1. dried a-SiO2 with strained, exposed Si sites and 1.4 free OH/nm², reaction HfCl4 → HfCl3* + Cl*, 1.45 nm² supercell, gas pressure 10 Pa: transition-state theory on HSE06-D3(BJ)//r2SCAN+rVV10 (remark: r2SCAN+rVV10 missed its lab check on sticking probabilities; one patch of a glass that a learned potential made; other bonds change too; the slab has a lower form; with estimated vibrations) log10 of the site-normalised net rate (s⁻¹) at 150 °C, parallel reactions not considered -2.9, log10 of the site-normalised net rate (s⁻¹) at 250 °C, parallel reactions not considered 0.1, log10 of the site-normalised net rate (s⁻¹) at 350 °C, parallel reactions not considered 1.4, log10 of the site-normalised net rate (s⁻¹) at 450 °C, parallel reactions not considered 1.3
2. pristine Ru(0001), reaction Si(OH)(OtBu)3 → Si(OH)(OtBu)2* + OtBu* (Si(OH)(OtBu)3 = tris(tert-butoxy)(hydroxy)silane) at a full inhibitor layer of butanethiol (bound by BuSH → C4H9S* + ½ H2; 5.7 per nm²), 1.57 nm² supercell, gas pressure 10 Pa: transition-state theory on r2SCAN+rVV10 (remark: not checked against measurements; a surface atom is drawn up, over an unknown barrier; from a constrained structure, not a true saddle; the final products' energy is unknown; with estimated vibrations) log10 of the site-normalised net rate (s⁻¹) at 150 °C, parallel reactions not considered -85.0, log10 of the site-normalised net rate (s⁻¹) at 250 °C, parallel reactions not considered -69.6, log10 of the site-normalised net rate (s⁻¹) at 350 °C, parallel reactions not considered -59.0
3. bare Cu(111), reaction Ru(tmm)(CO)3 → Ru(tmm)(CO)2* + CO* (Ru(tmm)(CO)3 = tricarbonyl(trimethylenemethane)ruthenium) at a full inhibitor layer of aniline (bound by aniline → C6H6N* + ½ H2; 5.4 per nm²), less one molecule per cell,, 1.48 nm² cell, gas at 10 Pa: transition-state theory on rev-vdW-DF2//r2SCAN+rVV10 (remark: not checked against measurements; a surface atom is drawn up, over an unknown barrier; from a constrained structure, not a true saddle; the final products' energy is unknown; with estimated vibrations) log10 of the site-normalised net rate (s⁻¹) at 150 °C, parallel reactions not considered -34.2, log10 of the site-normalised net rate (s⁻¹) at 250 °C, parallel reactions not considered -27.9, log10 of the site-normalised net rate (s⁻¹) at 350 °C, parallel reactions not considered -23.6
4. clean TiN(100) surface, reaction [C2H6N]* + Ru(EtCp)(NC4H4) → EtCp* + [C2H6N]Ru(NC4H4) (Ru(EtCp)(NC4H4) = (ethylcyclopentadienyl)(pyrrolyl)ruthenium) at a full inhibitor layer of bis(dimethylamino)dimethylsilane (bound by SiMe2(NMe2)2 → SiC4H12N* + C2H6N*; 1.1 per nm²), 1.78 nm² supercell, gas pressure 10 Pa: transition-state theory on optB88-vdW//r2SCAN+rVV10 (remark: not checked against measurements; from a constrained structure, not a true saddle; its electronic state is in doubt; the final products' energy is unknown; with estimated vibrations) log10 of the site-normalised net rate (s⁻¹) at 150 °C, parallel reactions not considered -36.9, log10 of the site-normalised net rate (s⁻¹) at 250 °C, parallel reactions not considered -30.1, log10 of the site-normalised net rate (s⁻¹) at 350 °C, parallel reactions not considered -25.4
5. pristine W(110), reaction Hf(NMe2)4 → C8H23HfN4* + H* (by C-H scission; Hf(NMe2)4 = tetrakis(dimethylamido)hafnium) at a full inhibitor layer of CF3C2H4SH (bound by CF3C2H4SH → C3H4SF3* + ½ H2; 6.1 per nm²), less one molecule per cell,, 1.48 nm² supercell, gas pressure 10 Pa: transition-state theory on optB88-vdW//r2SCAN+rVV10 (remark: not checked against measurements; the reference layer relaxed to a lower form; with estimated vibrations) log10 of the site-normalised net rate (s⁻¹) at 150 °C, parallel reactions not considered -25.4, log10 of the site-normalised net rate (s⁻¹) at 250 °C, parallel reactions not considered -21.9, log10 of the site-normalised net rate (s⁻¹) at 350 °C, parallel reactions not considered -19.4
6. a-HfO2 slab with 6.7 surface OH per nm², reaction O-[C4H12NSi]* + MoO2Cl2 → O-MoO2Cl* + [C4H12NSi]Cl at a full inhibitor layer of bis(dimethylamino)dimethylsilane (bound by SiMe2(NMe2)2 + H* → SiC4H12N* + C2H7N; 1.7 per nm²), less one molecule per cell,, 1.19 nm² supercell, gas pressure 10 Pa: transition-state theory on r2SCAN+rVV10 (remark: not checked against measurements; one patch of a glass that a learned potential made; with estimated vibrations) log10 of the site-normalised net rate (s⁻¹) at 250 °C, parallel reactions not considered -5.3, log10 of the site-normalised net rate (s⁻¹) at 400 °C, parallel reactions not considered -3.8, log10 of the site-normalised net rate (s⁻¹) at 550 °C, parallel reactions not considered -3.3
7. amorphous Si3N4 with surface densities of 4.3 NH2 and 4.3 NH per nm², reaction N-H* + HfCp(NMe2)3 → N-Hf(C5H5)(NMe2)2* + HNMe2 (HfCp(NMe2)3 = (cyclopentadienyl)tris(dimethylamido)hafnium) at a full inhibitor layer of octylphosphonic acid (bound by OctPO3H2 + NH2* → PC8H18O3* + NH3; 4.3 per nm²), 1.16 nm² supercell, gas pressure 10 Pa: transition-state theory on rev-vdW-DF2//r2SCAN+rVV10 (remark: not checked against measurements; from a constrained structure, not a true saddle; its edge-sharing tetrahedra may be unusually reactive; one patch of a glass that a learned potential made; other bonds change too; the final products' energy is unknown; the slab has a lower form; with estimated vibrations) log10 of the site-normalised net rate (s⁻¹) at 150 °C, parallel reactions not considered -174.8, log10 of the site-normalised net rate (s⁻¹) at 250 °C, parallel reactions not considered -142.2, log10 of the site-normalised net rate (s⁻¹) at 350 °C, parallel reactions not considered -120.1
8. pristine Mo(110), reaction C2H5S* → C2H5* + S* at a full inhibitor layer of diethyl sulfide (bound by Et2S → C2H5S* + C2H5*; 2.6 per nm²), 1.54 nm² supercell: transition-state theory on rev-vdW-DF2//r2SCAN+rVV10 (remark: r2SCAN+rVV10 missed its lab check on layers' densities and losses; other bonds change too; the loss may only thin the layer; the product can fall back, so it assumes a further step that takes 1 s; the products may lie far above their lowest places; the reference surface relaxed to a lower form; with estimated vibrations) log10 of the site-normalised net rate (s⁻¹) at 150 °C, parallel reactions not considered 5.9, log10 of the site-normalised net rate (s⁻¹) at 250 °C, parallel reactions not considered 4.8, log10 of the site-normalised net rate (s⁻¹) at 350 °C, parallel reactions not considered 4.0, log10 of the site-normalised net rate (s⁻¹) at 450 °C, parallel reactions not considered 3.4